[r²SCAN+rVV10] Ru(0001) (clean surface), reaction C2F3O2* → C2F3O* + O* at a full inhibitor layer of CF3COOH (bound by CF3COOH → C2O2F3* + ½ H2; 6.3 per nm²), 1.57 nm² cell (remark: this method missed its lab check on layers' densities and losses): activation barrier = 1.37 eV
[optB88-vdW//rev-vdW-DF2] reaction Ti(C6H6)2(g) + 2 SiH2Cl2(g) → TiSi2(s) + 2 C6H6(g) + 4 HCl(g) (remark: this method missed its lab check, putting depositions too far uphill): electronic reaction energy = 1.64 eV, reaction free energy with each gas at 1 bar (200 °C) = -0.16 eV, reaction free energy with each gas at 1 bar (300 °C) = -0.52 eV, reaction free energy with each gas at 1 bar (400 °C) = -0.88 eV
[r2SCAN] C (Fd-3m, no. 227), Br_C defect: distance from the Br atom to its nearest neighbour, C (charge 0) = 1.84 Å, displacement of the Br atom from the lattice site (charge 0) = 0.29 Å, distance from the Br atom to its nearest neighbour, C (charge -1) = 1.82 Å, displacement of the Br atom from the lattice site (charge -1) = 0.32 Å
[LAK on r²SCAN geometries] amorphous phase of In-Ga-Zn-O with 1:3:2 cation stoichiometry, O atom (bonded to 1 In and 3 Zn; 3.56 Å from the defect) at interstitial H (charge -1; as a hydroxyl; nearest metals Ga at 2.4 Å, Zn at 2.5 Å, In at 3.1 Å, Ga at 3.4 Å and Zn at 3.7 Å) (remark: such values missed their lab check; a learned potential made the glass; it may ionize in a larger cell; metals trap two of the electrons, and in HSE06 such forms are almost never as stable as charge +1): quadrupole coupling C_Q of ¹⁷O = -2.55 MHz